Simulation summary

[DFT-r2SCAN] Mn2Fe3Ge in I41/amd: shear elastic modulus = 65 GPa, E-modulus = 168 GPa
[r2SCAN+rVV10] ErGeH in Cmcm (remark: without scattering by electrons; metallic, and in good metals electrons carry most of the heat; the lattice part leaves out scattering by electrons, so may be too high): κ_lat along the a axis at 300 K from the phonon Boltzmann equation in r2SCAN = 9.16 W/(m·K), b-axis lattice thermal conductivity at 300 K from the Boltzmann transport equation with r2SCAN = 4.84 W/(m·K), lattice thermal conductivity along [001] at 300 K obtained by solving the BTE with r2SCAN force constants = 11.38 W/(m·K), isotopically pure average lattice thermal conductivity at 300 K (r2SCAN, BTE) = 8.83 W/(m·K), r2SCAN Boltzmann-transport lattice thermal conductivity κ_l along the best-conducting direction at 300 K = 11.38 W/(m·K)
[DFT-r2SCAN] GaSnO2 in R-3m: mass per unit volume = 6.90 g/cm^3, decomposition energy (negative if stable) = 131 meV per atom, cohesive energy = 4.47 eV/atom, DOS at E_F = 0.10 per eV per atom
[anisotropic Eliashberg theory in r2SCAN] ZrCu2Zn in Fm-3m: anisotropic Eliashberg Tc with the r2SCAN functional (incl. SOC correction, if any) = 0.0 K
[DFT-r2SCAN] Ca5Sn3H in I4/mcm: bulk modulus = 40 GPa
[DFT-PBEsol] Y4Pd3Ga16 in P4/mmm: mass per unit volume = 7.24 g/cm^3, decomposition energy (negative if stable) = 5 meV per atom, DOS at E_F = 0.24 per eV per atom
[DFT-r2SCAN] Mg2IrCu3(21-31) slab in R-3m: specific surface energy = 1.59 J/m2
[r2SCAN+rVV10] MgCd2Se3 in Imm2: mass per unit volume = 4.88 g/cm^3, decomposition energy (negative if stable) = 8 meV per atom, cohesive energy = 3.06 eV/atom
[r2SCAN+rVV10] Hf2SnP in P63/mmc: mass per unit volume = 10.37 g/cm^3, decomposition energy (negative if stable) = 58 meV per atom, cohesive energy = 6.02 eV/atom, DOS at E_F = 0.67 per eV per atom
[r2SCAN, of the electrons alone, at long wavelengths] NbSbO5 in Cc: optical birefringence = 0.100, refractive index = 2.025
[DFT-r2SCAN] Ti2TcNi in Fm-3m: bulk modulus = 189 GPa
[r2SCAN+rVV10] Y3AuO(0 0 1) slab in Cmcm: electron work function = 2.89 eV
[phonons alone in r2SCAN, at 300 K] Hf2SnC MAX phase in P63/mmc: electron MFP at 300 K from r²SCAN = 9.6 nm
[DFT-r2SCAN] Pr2Dy3Si4(1 1 -1) slab in P21/c: specific surface energy = 1.28 J/m2
[Boltzmann equation in the hybrid HSE06] Cu3MgFe2O8 in C2/m, temperature: 300 (remark: without scattering by spins): Tr(κ_ph)/3 at 300 K at the HSE06 level = 24.57 W/(m·K), lattice contribution to the thermal conductivity at 300 K, minimized over direction (Boltzmann equation, HSE06 hybrid functional) = 21.36 W/(m·K), κ_L,max/κ_L,min at 300 K (HSE06, BTE) = 1.28
[DFT-r2SCAN] TiFe14Al in Cmmm: mass per unit volume = 7.40 g/cm^3, decomposition energy (negative if stable) = 16 meV per atom, cohesive energy = 4.68 eV/atom, DOS at E_F = 0.53 per eV per atom
[DFT-r2SCAN] SrCaTi2O6 in Pmc21, (210) surface: specific surface energy = 1.23 J/m2
[Boltzmann equation in the hybrid HSE06] double perovskite Ba2ScNbO6 in Fm-3m: ratio of coherences' conductivity κ_C to total lattice thermal conductivity at 300 K (Boltzmann equation, HSE06) = 7.49 %, κ_L,max/κ_L,min at 300 K (HSE06, BTE) = 1.00, smallest eigenvalue of the HSE06 κ_l tensor at 300 K = 6.60 W/(m·K), mean relative phonon linewidth at 300 K (BTE, HSE06) = 2.33 %, direction-averaged lattice thermal conductivity κ_lat at 300 K from the HSE06 phonon BTE = 6.60 W/(m·K)
[DFT-r2SCAN] La2Y2Rh3 in I213: E_form = -0.76 eV/atom
[Boltzmann equation in r2SCAN+U] YMoO3 in Pnma (remark: without scattering by spins): lattice thermal conductivity anisotropy κ_max/κ_min at 300 K (r2SCAN+U, BTE) = 1.22, r2SCAN+U BTE phonon thermal conductivity κ_ph in the direction of poorest heat conduction at 300 K = 1.71 W/(m·K), average lattice thermal conductivity at 300 K from the Boltzmann transport equation with r2SCAN+U = 1.95 W/(m·K), mean phonon thermal conductivity κ_ph at 300 K and 50 nm grain size calculated using r2SCAN with a Hubbard U correction = 1.7 W/(m·K)
[r2SCAN+rVV10] La8Nb7VO32 in P2: average volume per atom = 13.8 Å³ per atom
[DFT-r2SCAN] Sc4AsS3 in R-3m: E_form = -1.99 eV/atom
[DFT-r2SCAN] α-stannous tungstate, temperature: 900, carriers: electrons, doping: 19: electron mobility μ_e at 900 K along the second-highest-mobility axis (AMSET) = 1 cm² V⁻¹ s⁻¹, POP share of the total electron scattering rate at 900 K (pure crystal) = 89 %, polar optical phonon scattering rate of electrons in the pure crystal at 900 K = 833.5 per ps, μ_e (n = 10¹⁹ cm⁻³, 900 K, AMSET) = 1 cm² V⁻¹ s⁻¹, AMSET n-type conductivity at 900 K for n = 10¹⁹ cm⁻³ = 2 S/cm, n-type PF_max at 900 K (AMSET, best axis) = 5.7 μW/(cm K²)
[DFT-r2SCAN] Fe6SiB2(1 1 2) slab in Immm: specific surface energy = 2.31 J/m2
[DFT-r2SCAN] Pr6MoO12 in R-3: mass per unit volume = 6.35 g/cm^3, decomposition energy (negative if stable) = 14 meV per atom
[Boltzmann equation in r2SCAN] SrCu2GeS4 in P3221: wave-like tunneling fraction of the lattice thermal conductivity at 300 K from the Boltzmann transport equation with r2SCAN = 12.00 %, anisotropy factor κ_lat(max)/κ_lat(min) at T = 300 K from the BTE with the r2SCAN meta-GGA = 1.07, minimum over directions of the lattice thermal conductivity κ_l at 300 K from r2SCAN Boltzmann transport = 1.66 W/(m·K), average phonon broadening relative to mode frequency at 300 K from the BTE with the r2SCAN functional = 4.30 %, r2SCAN direction-averaged lattice thermal conductivity κ_L at 300 K = 1.73 W/(m·K)
[r2SCAN+rVV10] Al2BiSb(2 1 0) slab in P-4m2: specific surface energy = 0.75 J/m2
[DFT-r2SCAN] YBi(PO4)2 in I-4m2, (100) surface: VBM depth below vacuum = 7.58 eV
[r2SCAN+U] CaLaMnNbO6 in Pc: largest local moment = 4.19 μ_B, saturation magnetisation μ_0M_s = 0.00 T, FM stabilisation energy against the most favourable competing order = -7 meV per magnetic atom
[DFT-r2SCAN] CdS (cadmium(II) sulfide) in P63mc, (21-30) slab: specific surface energy = 0.51 J/m2
[DFT-r2SCAN] SmPd2Ga3 in P6/mmm (remark: 4f levels left out): calculated band gap = 0.00 eV
[r2SCAN+D4] BiS2 (bismuth disulfide) in C2/m: average volume per atom = 24.2 Å³ per atom